Calculated properties

Q: What does r²SCAN+rVV10 give for the reaction [C6H5N]H* + SiH3(NiPr2) → [C6H5N]SiH3* + HNiPr2 (SiH3(NiPr2) = (diisopropylamino)silane) at a full inhibitor layer of aniline (bound by aniline → C6H6N* + ½ H2; 2.6 per nm²) on bare Mo(110) (1.54 nm² cell) (remark: not checked against measurements)?
A: The final-state energy with products adsorbed, relative to reactants at infinite separation is -0.49 eV and the energy of the separated products relative to the separated reactants is 0.12 eV.

Q: What does r²SCAN+rVV10 give for the etch step (*O)2SiF2 + HCl(g) + H2O(g) → (*O)SiClF2 + *OH + H2O(g) (HCl breaking the Si-O back bond, with H2O as the proton's relay) on α-quartz SiO2(0001) surface with 9.7 geminal OH groups per nm² (1.44 nm² supercell) (remark: not checked against measurements)?
A: The energy of the separated products relative to the separated reactants is 0.58 eV, the reaction energy from separated reactants to separated products at the most favorable site found is 0.14 eV and the final-state energy relative to the separated reactants (products still adsorbed) is -0.05 eV.

Q: What does rev-vdW-DF2 on r²SCAN+rVV10 geometries give for the reaction Si-O + HBr → Si-Br + H-O of one molecule with one Si-O bond in methyl-terminated OSG (SiCOH) with Me/Si ≈ 0.67 (Si27C18O45H54 cell) (at one 1.64 Å bond selected for a low product energy, attacked Si coordinated by 3 O and 1 C, leaving O by 2 Si, Si–O–Si angle 134°) (remark: the same calculation in r2SCAN+rVV10 missed its lab check on reaction energies; the glass is a bond-switching model)?
A: The reaction energy ΔE referenced to the isolated molecule and the bare glass, negative if favorable is -0.18 eV.

Task: estimate the rev-vdW-DF2 on r²SCAN+rVV10 geometries result for the reaction Si-CH3 + H2O → Si-OH + CH4 of one molecule with one Si-CH3 bond in a-SiCN:H (39 at.% H, Si36N22C28H54) (lowest identified by screening such bonds) (remark: the same calculation in r2SCAN+rVV10 missed its lab check on reaction energies; the glass is a bond-switching model).
Answer: energy of reaction (referenced to the free gas and pristine glass, with the byproduct desorbed to the gas phase, negative when favorable) -1.67 eV

Task: estimate the rev-vdW-DF2 result for the reaction SiCl2N(CH3)2* → SiClN(CH3)2* + Cl* on Si-terminated tetragonal MoSi2(112) (remark: not checked against measurements).
Answer: ΔEr (each adsorbed species calculated separately) -0.08 eV

Q: What does rev-vdW-DF2 give for SiH2F_ads → SiH2_ads + F_ads on silicon-terminated NbSi2(10-12) (remark: not checked against measurements)?
A: The ΔEr (each adsorbed species calculated separately) is -0.14 eV.

Q: What does optB88-vdW//rev-vdW-DF2 give for the surface reaction between WBr5* and Si(CH3)3* giving WBr4* and SiBr(CH3)3* on tungsten (110) (remark: this method puts whole depositions too far uphill)?
A: The ΔEr (each adsorbed species calculated separately) is 0.34 eV.

Task: estimate the rev-vdW-DF2 result for CH3CHO* → CH3CO* + H* on Ir(211) (remark: not checked against measurements).
Answer: ΔEr (each adsorbed species calculated separately) -0.81 eV

Task: estimate the optB88-vdW//rev-vdW-DF2 result for Al(CH3CH(CH3)O)(CH3)* → Al(CH3)* + CH3CH(CH3)O* on the Al-terminated Al3Ti(110) surface (remark: this method puts whole depositions too far uphill).
Answer: ΔEr (each adsorbed species calculated separately) 0.41 eV

Task: estimate the RPBE//rev-vdW-DF2 result for the reaction BO* → B* + O* on Ru(10-15) (remark: not checked against measurements).
Answer: ΔEr (each adsorbed species calculated separately) 0.42 eV

Q: What does ωB97M-V//r²SCAN+rVV10 give for the reaction C4H9S* + H2O → BuSH + OH* at a full inhibitor layer of butanethiol (bound by BuSH + OH* → C4H9S* + H2O; 4.1 per nm²) on amorphous WO3, OH coverage 4.1 nm⁻² (native WOx model) (1.46 nm² surface unit cell) (remark: r2SCAN+rVV10 missed its lab check on layers' densities and losses; one patch of a glass that a learned potential made)?
A: The final-state energy with products adsorbed, relative to reactants at infinite separation is -0.62 eV, the energy of the separated products relative to the separated reactants is -0.07 eV and the energy cost of desorbing the volatile by-product is 0.55 eV.

Q: What does optB88-vdW//r²SCAN+rVV10 give for the reaction HfCl4 → HfCl3* + Cl* at a full inhibitor layer of aniline (bound by aniline + OH* → C6H6N* + H2O; 4.2 per nm²) on amorphous HfO2 with 6.7 OH per 100 Å² of surface (1.19 nm² surface unit cell) (remark: not checked against measurements; one patch of a glass that a learned potential made; other bonds change too)?
A: The final-state energy with products adsorbed, relative to reactants at infinite separation is 0.87 eV.

Q: What does RPBE//rev-vdW-DF2 give for the ligand detachment step [Al(N(CH3)2)(Me-amd)]_ad → [Al(N(CH3)2)]_ad + [Me-amd]_ad on the Al/Co-terminated CoAl(110) slab (Me-amd: N,N'-dimethylacetamidinate) (remark: this method puts whole depositions too far uphill)?
A: The ΔEr (each adsorbed species calculated separately) is 0.26 eV.

Q: What does optB88-vdW//rev-vdW-DF2 give for the reaction C2* → 2 C* on Si-terminated PtSi(011) (axes b < a < c) (remark: not checked against measurements)?
A: The ΔEr (each adsorbed species calculated separately) is 1.84 eV.

Q: What does optB88-vdW//r²SCAN+rVV10 give for the reaction Hf(NMe2)4 → C8H23HfN4* + H* (by C-H scission; Hf(NMe2)4 = tetrakis(dimethylamido)hafnium) at a full inhibitor layer of 3-hexyne (bound by hexyne → C6H9* + ½ H2; 3.4 per nm²) on bare Co(0001) (1.47 nm² cell) (remark: not checked against measurements; a product has no bond to the surface, and might desorb)?
A: The final-state energy with products adsorbed, relative to reactants at infinite separation is 0.26 eV.

Task: estimate the RPBE//rev-vdW-DF2 result for the surface reaction between Al(CH3)3* and RhCl(PF3)2* giving Al(CH3)3Cl* and Rh(PF3)2* on rhodium (111) (remark: this method puts whole depositions too far uphill; a pose with a barely broken bond is lower).
Answer: ΔEr (each adsorbed species calculated separately) 0.53 eV

Q: What does rev-vdW-DF2//r²SCAN+rVV10 give for the reaction C5H13O3Si* + H* → C5H14O3Si at a full inhibitor layer of trimethoxy(propyl)silane (bound by Si(nPr)(OMe)3 + H* → SiC5H13O2* + CH4O; 1.6 per nm²) on amorphous Ta2O5 with 4.7 OH per 100 Å² of surface (1.27 nm² surface unit cell) (remark: r2SCAN+rVV10 missed its lab check on layers' densities and losses; one patch of a glass that a learned potential made; other bonds change too; the slab has a lower form)?
A: The reaction energy with products adsorbed is 0.53 eV, the reaction energy to the separated products is 2.11 eV and the energy cost of desorbing the volatile by-product is 1.57 eV.

Task: estimate the r²SCAN+rVV10//rev-vdW-DF2 result for the loss of chlorine from Al(N(CH3)2)3Cl* to form Al(N(CH3)2)3* and Cl* on aluminum-terminated RuAl(100) (remark: this method puts whole depositions too far uphill).
Answer: ΔEr (each adsorbed species calculated separately) 0.23 eV

Q: What does RPBE//rev-vdW-DF2 give for the reaction Cu(C2H4)* → Cu* + C2H4* on Al-terminated θ-CuAl2(001) (remark: this method puts whole depositions too far uphill; the surface itself rearranges)?
A: The ΔEr (each adsorbed species calculated separately) is -0.03 eV.

Q: What does HSE06-D3(BJ)//r²SCAN+rVV10 give for the reaction O-H* + MoO2Br2 → O-MoO2Br* + HBr on hydroxylated (-111) surface of monoclinic ZrO2, with 4.5 bridging OH groups per nm² (1.33 nm² surface unit cell) (remark: not checked against measurements)?
A: The final-state energy with products adsorbed, relative to reactants at infinite separation is -2.47 eV, the energy of the separated products relative to the separated reactants is -2.00 eV and the energy cost of desorbing the volatile by-product is 0.47 eV.

Task: estimate the HSE06-D3(BJ)//r²SCAN+rVV10 result for the reaction SiH2Cl* → SiHCl* + H* (decomposition of an adsorbed fragment; the group's H moves to a surface Si atom that is two bonds from its site, and its Si atom bonds to a surface Ge atom that is two bonds from its site) at the two atoms of one dimer (Si-SiH2Cl and Si-Cl) on otherwise clean 2×1 surface of fully strained Si0.5Ge0.5(001) on Si, in-plane strain −2.0% (surface cell area 2.36 nm²) (remark: not checked against measurements; one random arrangement of the alloy).
Answer: reaction energy to the product, at the best site found -0.59 eV

Task: estimate the r²SCAN+rVV10//rev-vdW-DF2 result for CH2C(CH2)OH* → CH2C(CH)OH* + H* on Ni(111) (remark: not checked against measurements).
Answer: ΔEr (each adsorbed species calculated separately) -0.07 eV

Task: estimate the r²SCAN+rVV10//rev-vdW-DF2 result for the reaction Ru(EtCp)2* + H* → Ru(EtCp)* + EtCpH* on Ru/Si-terminated CsCl-type RuSi(110) (EtCpH: 1-ethylcyclopentadiene) (remark: this method puts whole depositions too far uphill).
Answer: ΔEr (each adsorbed species calculated separately) -1.10 eV

Task: estimate the HSE06-D3(BJ)//r²SCAN+rVV10 result for the reaction SiHSiH3(g) + H* → SiH2(SiH3)* (insertion in a surface bond) at a surface Si atom on hydrogen-covered silicon (110) surface (surface cell area 1.25 nm²) (remark: not checked against measurements; a structure isn't fully relaxed).
Answer: E(product) − E(separated reactants) -3.04 eV

Q: What does optB88-vdW//rev-vdW-DF2 give for the reaction cyclo[CH2CH2CHCHCH]* → CpH* + H* on Si/Ti-terminated C54-TiSi2(131) (axes a < b < c) (remark: not checked against measurements)?
A: The ΔEr (each adsorbed species calculated separately) is 0.16 eV.

Task: estimate the RPBE//rev-vdW-DF2 result for the conversion of adsorbed Al(CH3)2Cl and adsorbed RhCl(CO)2 into adsorbed Al(CH3)2Cl2 and adsorbed Rh(CO)2 on Al/Rh-terminated RhAl(110) (remark: this method puts whole depositions too far uphill).
Answer: ΔEr (each adsorbed species calculated separately) -0.56 eV

Q: What does optB88-vdW//rev-vdW-DF2 give for breakdown of CH2C already adsorbed on Si-terminated TaSi2(10-12) into CH2* and adsorbed C (remark: not checked against measurements; the surface itself rearranges)?
A: The ΔEr (each adsorbed species calculated separately) is 0.51 eV.

Task: estimate the r²SCAN+rVV10//rev-vdW-DF2 result for *CoCl2 + *SiH3 → *CoCl + *SiH3Cl on Si-terminated CoSi2(111) (remark: this method puts whole depositions too far uphill).
Answer: ΔEr (each adsorbed species calculated separately) 0.96 eV

Q: What does optB88-vdW//r²SCAN+rVV10 give for the reaction Zr(NMe2)4 → C8H23N4Zr* + H* (by C-H scission; Zr(NMe2)4 = tetrakis(dimethylamido)zirconium) on bare copper(111) (0.88 nm² surface unit cell) (remark: not checked against measurements)?
A: The ΔE, separated reactants → adsorbed products, annealed surface is -1.11 eV.

Q: What does r²SCAN+rVV10 give for the reaction [C4H10N]H* + Ru(EtCp)2 → [C4H10N]Ru(EtCp)* + EtCpH (Ru(EtCp)2 = bis(ethylcyclopentadienyl)ruthenium) at a full inhibitor layer of butylamine (bound by BuNH2 → C4H11N*; 1.7 per nm²) on amorphous Si3N4, surface groups: 4.3 NH2/nm² + 4.3 NH/nm² (1.16 nm² surface unit cell) (remark: not checked against measurements; a spectator ligand has slipped on or left its metal; its edge-sharing tetrahedra may be unusually reactive; one patch of a glass that a learned potential made; other bonds change too; the slab has a lower form)?
A: The final-state energy with products adsorbed, relative to reactants at infinite separation is 2.01 eV.

Task: estimate the r²SCAN+rVV10 result for the reaction Si-N + HCl → Si-Cl + H-N of one molecule with one Si-N bond in amorphous SiOCN containing 11 atomic percent hydrogen (modeled as Si40O40N18C10H14) (single representative site, d(Si–N) = 1.81 Å, attacked Si coordination: 2 O + 2 N, leaving N coordination: 3 Si, ∠Si–N–Si = 106° and 127° to the breaking bond) (remark: this method missed its lab check on reaction energies; the glass is a bond-switching model).
Answer: reaction energy ΔE referenced to the isolated molecule and the bare glass, negative if favorable 0.83 eV

Q: What does HSE06-D3(BJ)//r²SCAN+rVV10 give for the reaction Hf(MeCp)2Me2 → Hf(MeCp)2Me* + Me* (Hf(MeCp)2Me2 = dimethylbis(methylcyclopentadienyl)hafnium) on amorphous TiO2 with 4.1 OH per nm² (1.46 nm² cell) (remark: not checked against measurements; one patch of a glass that a learned potential made; the path runs on past a lower product)?
A: The final-state energy with products adsorbed, relative to reactants at infinite separation is -1.38 eV.